DFT results

Compound  Space group  Functional  Electron DOS mass mde [m_0]  Effective conduction band density of states (300 K) [per cm³]  Energy of the next conduction band above the lowest one [eV]  Hole effective mass [m_0]  Hole density-of-states effective mass [m_0]  Effective valence band density of states (300 K) [per cm³]
triclinic RbAsClF3  P-1, No. 2  r2SCAN meta-GGA  10  7.9e+20  0.06  9.3  11  8.8e+20
trigonal Tl3YAs2O6  P-3m1, No. 164  r2SCAN meta-GGA  6.7  4.3e+20  0.00  1.2  3.7  1.8e+20